Calculated properties

Calculations on Hg2Cd2S2TeSe (R3m) (1 + 1 superlattice) with MACE-MPA-0 (machine-learned potential) yield an elastic constant C44 of 11.03 GPa, a highest zone-centre vibration of the computed cell of 246.8 cm⁻¹, a Poisson's ratio (Hill average) of 0.355, a longitudinal speed of sound in a polycrystal of 3.053 km/s, a transverse speed of sound in a polycrystal of 1.448 km/s and an elastic Debye temperature of 155.7 K.
Calculations on Hf₆MnInBi (P-6) with MACE-MPA-0 (machine-learned potential) yield an elastic constant C44 of 71.31 GPa, a highest zone-centre vibration of the computed cell of 229.2 cm⁻¹, a Poisson's ratio (Hill average) of 0.315, a longitudinal speed of sound in a polycrystal of 3.679 km/s, a transverse speed of sound in a polycrystal of 1.913 km/s and an elastic Debye temperature of 229.9 K.
With DFT-r2SCAN, we obtain for MnRhCoGa (F-43m) an elastic constant C44 of 123.9 GPa, a largest spin moment on one atom of 3.495 μB, an orbital moment of the most magnetic element of 0.022 μB, a Poisson's ratio (Hill average) of 0.277, a longitudinal speed of sound in a polycrystal of 5.577 km/s and a transverse speed of sound in a polycrystal of 3.096 km/s.
With MACE-MPA-0 (machine-learned potential), we obtain for NiAuAg₂ (R3m) an elastic constant C44 of 27.38 GPa, a highest zone-centre vibration of the computed cell of 193.5 cm⁻¹, a Poisson's ratio (Hill average) of 0.363, a longitudinal speed of sound in a polycrystal of 3.499 km/s, a transverse speed of sound in a polycrystal of 1.623 km/s and an elastic Debye temperature of 214.4 K.
With DFT-PBEsol, we obtain for EuLiTeH (P4/nmm) an elastic constant C44 of 37.22 GPa, a highest zone-centre vibration of the computed cell of 877.9 cm⁻¹, a largest spin moment on one atom of 6.675 μB, a Poisson's ratio (Hill average) of 0.214, a longitudinal speed of sound in a polycrystal of 3.510 km/s and a transverse speed of sound in a polycrystal of 2.117 km/s.
With DFT-HSE06, we obtain for TiNbAl₂ (P4/mmm) (2 + 2 superlattice) an elastic constant C44 of 120.2 GPa.
With PET-OMat-S (machine-learned potential), we obtain for Sc₂TeSe (R3m) an elastic constant C44 of 51.89 GPa, a Poisson's ratio (Hill average) of 0.268, a longitudinal speed of sound in a polycrystal of 4.802 km/s, a transverse speed of sound in a polycrystal of 2.705 km/s and an elastic Debye temperature of 315.6 K.
With PET-OMat-S (machine-learned potential), we obtain for MnCu₂Ag₂ZnAl₂ (P4/mmm) (2 + 2 superlattice) an elastic constant C44 of 60.64 GPa, a Poisson's ratio (Hill average) of 0.364, a longitudinal speed of sound in a polycrystal of 4.467 km/s, a transverse speed of sound in a polycrystal of 2.066 km/s and an elastic Debye temperature of 283.0 K.
With MACE-MPA-0+D3(BJ) (machine-learned potential), we obtain for CuHg₂BS₄ (I-4) an elastic constant C44 of 34.63 GPa, a Poisson's ratio (Hill average) of 0.376, a longitudinal speed of sound in a polycrystal of 4.076 km/s, a transverse speed of sound in a polycrystal of 1.817 km/s and an elastic Debye temperature of 229.2 K.
Calculations on SrGa3Al (I4mm) with MACE-MPA-0 (machine-learned potential) yield an elastic constant C44 of 22.22 GPa, a highest zone-centre vibration of the computed cell of 277.2 cm⁻¹, a Poisson's ratio (Hill average) of 0.298, a longitudinal speed of sound in a polycrystal of 3.744 km/s, a transverse speed of sound in a polycrystal of 2.007 km/s and an elastic Debye temperature of 238.3 K.
Calculations on CaMgGeSiN₄ (I-4) (1 + 1 superlattice) with PET-OMat-S (machine-learned potential) yield an elastic constant C44 of 111.7 GPa, a highest zone-centre vibration of the computed cell of 803.3 cm⁻¹, a Poisson's ratio (Hill average) of 0.277, a longitudinal speed of sound in a polycrystal of 7.525 km/s, a transverse speed of sound in a polycrystal of 4.179 km/s and an elastic Debye temperature of 602.7 K.
With SevenNet-0 (machine-learned potential), we obtain for Ti4CO2N (P4/mmm) (1 + 1 superlattice) an elastic constant C44 of 37.56 GPa, a Poisson's ratio (Hill average) of 0.359, a longitudinal speed of sound in a polycrystal of 7.556 km/s, a transverse speed of sound in a polycrystal of 3.542 km/s and an elastic Debye temperature of 556.4 K.
With PET-MAD-S 1.6 (machine-learned potential), we obtain for ScSeF (P4/nmm) an elastic constant C44 of 40.84 GPa, a highest zone-centre vibration of the computed cell of 349.1 cm⁻¹, a Poisson's ratio (Hill average) of 0.313, a longitudinal speed of sound in a polycrystal of 5.615 km/s, a transverse speed of sound in a polycrystal of 2.932 km/s and an elastic Debye temperature of 394.1 K.
With SevenNet-0 (machine-learned potential), we obtain for Zn4S2SeTe (I-4) an elastic constant C44 of 27.12 GPa, a Poisson's ratio (Hill average) of 0.351, a longitudinal speed of sound in a polycrystal of 4.185 km/s, a transverse speed of sound in a polycrystal of 2.004 km/s and an elastic Debye temperature of 235.1 K.
With SevenNet-0 (machine-learned potential), we obtain for Ga4P2AsSb (I-4) an elastic constant C44 of 30.56 GPa, a highest zone-centre vibration of the computed cell of 320.6 cm⁻¹, a Poisson's ratio (Hill average) of 0.315, a Vickers hardness (empirical estimate) of 3.919 GPa, a longitudinal speed of sound in a polycrystal of 4.484 km/s and a transverse speed of sound in a polycrystal of 2.329 km/s.
Calculations on VZnAlGa (I-4m2) (1 + 1 superlattice) with PET-OMAD-S (machine-learned potential) yield an elastic constant C44 of 84.29 GPa, a highest zone-centre vibration of the computed cell of 358.8 cm⁻¹, a Poisson's ratio (Hill average) of 0.241, a longitudinal speed of sound in a polycrystal of 6.050 km/s, a transverse speed of sound in a polycrystal of 3.535 km/s and an elastic Debye temperature of 485.0 K.
Calculations on Mg₂NiAl (P6₃/mmc) with EAM (force field) yield an elastic constant C44 of 25.85 GPa, a highest zone-centre vibration of the computed cell of 309.2 cm⁻¹, a Poisson's ratio (Hill average) of 0.389, a longitudinal speed of sound in a polycrystal of 5.504 km/s, a transverse speed of sound in a polycrystal of 2.343 km/s and an elastic Debye temperature of 295.3 K.
Experimentally, SiC (hexagonal, P63mc) has a Vickers hardness of 2500 kgf/mm², or 24.52 GPa (load 50-1000 g). Experimentally, SiC (phase not stated) has a Poisson's ratio of 0.19 (ceramic, sintered), a longitudinal speed of sound of 12.2 km/s (ceramic, average over several tests, plate impact tests), a transverse speed of sound of 7600 m/s (ceramic, 1.8% porosity) and a Debye temperature of 1200 K (298 K). Calculations on 2H-SiC (P63mc) with MACE-MPA-0 (machine-learned potential) yield an elastic constant C44 of 128.2 GPa, a Poisson's ratio (Hill average) of 0.202, a Vickers hardness (empirical estimate) of 24.42 GPa, a longitudinal speed of sound in a polycrystal of 11.76 km/s, a transverse speed of sound in a polycrystal of 7.182 km/s and an elastic Debye temperature of 1074 K.
With PET-MAD-S 1.6 (machine-learned potential), we obtain for BaAlSnH (P3m1) an elastic constant C44 of 33.53 GPa, a Poisson's ratio (Hill average) of 0.207, a longitudinal speed of sound in a polycrystal of 4.136 km/s, a transverse speed of sound in a polycrystal of 2.513 km/s and an elastic Debye temperature of 285.2 K.
Calculations on Fe2MnPt (P-6m2) with PET-OMat-S (machine-learned potential) yield an elastic constant C44 of 69.70 GPa, a highest zone-centre vibration of the computed cell of 241.0 cm⁻¹, a Poisson's ratio (Hill average) of 0.382, a longitudinal speed of sound in a polycrystal of 6.136 km/s, a transverse speed of sound in a polycrystal of 2.684 km/s and an elastic Debye temperature of 386.4 K.
With r2SCAN+D3(BJ), we obtain for bismuth selenochloride (P6₃mc) an elastic constant C44 of 9.76 GPa and a Poisson's ratio (Hill average) of 0.269.
With DFT-PBEsol, we obtain for SrCaAg₂AsP (P-3m1) (2 + 2 superlattice) an elastic constant C44 of 31.95 GPa, a Poisson's ratio (Hill average) of 0.258, a longitudinal speed of sound in a polycrystal of 4.425 km/s, a transverse speed of sound in a polycrystal of 2.526 km/s and an elastic Debye temperature of 297.6 K.
Calculations on Co10CuPd (P-6m2) (1 + 1 superlattice) with EAM (force field) yield an elastic constant C44 of 55.68 GPa, a Poisson's ratio (Hill average) of 0.347, a longitudinal speed of sound in a polycrystal of 5.286 km/s, a transverse speed of sound in a polycrystal of 2.557 km/s and an elastic Debye temperature of 378.1 K.
Calculations on ZrV2Mn (P4/mmm) with MACE-MPA-0 (machine-learned potential) yield an elastic constant C44 of 41.66 GPa, a highest zone-centre vibration of the computed cell of 232.6 cm⁻¹, a Poisson's ratio (Hill average) of 0.379, a longitudinal speed of sound in a polycrystal of 5.673 km/s, a transverse speed of sound in a polycrystal of 2.509 km/s and an elastic Debye temperature of 342.1 K.